gas-phase reaction Ta(CH3)3Cl2 → Ta(CH3)Cl2 + C2H6; r2SCAN+rVV10//PBE0-D3(BJ) (remark: not checked against measurements; a ground state's spin is unsure); ΔH_rxn at 298 K 174.7 kJ mol⁻¹
the gas-phase reaction SiHMe(OEt)2 + NH3 → SiMe(NH2)(OEt)2 + H2; r2SCAN-D4//PBE0-D3(BJ); heat of reaction at 298 K (ΔH, negative if exothermic) -65.0 kJ mol⁻¹